Simulation summary

BaSrBi3 (No. 52), (101) surface by RPBE (remark: on (101), N next to Ba and Sr, H to Bi and Sr) → activation barrier Ea for dissociating gaseous NH3 on the surface, calculated with the RPBE functional 0.86 eV, RPBE activation energy for NH3* dissociation 1.45 eV, DFT-RPBE transition state energy for dissociative chemisorption of NH3 0.86 eV
Tm4Ni3Ga (No. 25), (001) surface by RPBE (remark: on the first side of (001), N next to Tm, H to Ni and Tm) → activation barrier Ea for dissociating gaseous NH3 on the surface, calculated with the RPBE functional 0.12 eV, RPBE activation energy for NH3* dissociation 0.71 eV, DFT-RPBE transition state energy for dissociative chemisorption of NH3 0.12 eV, RPBE dissociative adsorption energy of NH3 (adjacent fragments) -1.53 eV
Ba4Ga3Si (No. 25), (001) surface by RPBE (remark: on the second side of (001), N next to Ba, H to Ba and Ga) → activation barrier Ea for dissociating gaseous NH3 on the surface, calculated with the RPBE functional 0.57 eV, RPBE activation energy for NH3* dissociation 0.96 eV, DFT-RPBE transition state energy for dissociative chemisorption of NH3 0.565 eV, RPBE dissociative adsorption energy of NH3 (adjacent fragments) -0.79 eV
Sc6SiS5 (C2/m), (10-1) surface by RPBE (remark: on (10−1), N next to Sc, H to Sc and Si) → activation barrier Ea for dissociating gaseous NH3 on the surface, calculated with the RPBE functional 0.53 eV, RPBE activation energy for NH3* dissociation 1.11 eV, DFT-RPBE transition state energy for dissociative chemisorption of NH3 0.532 eV, RPBE dissociative adsorption energy of NH3 (adjacent fragments) 0.02 eV
CrNb3S6 (No. 182), (0001) surface by RPBE (remark: on (0001), N next to Cr, H to S) → activation barrier Ea for dissociating gaseous NH3 on the surface, calculated with the RPBE functional 0.24 eV, RPBE activation energy for NH3* dissociation 1.33 eV, DFT-RPBE transition state energy for dissociative chemisorption of NH3 0.239 eV, RPBE dissociative adsorption energy of NH3 (adjacent fragments) -0.07 eV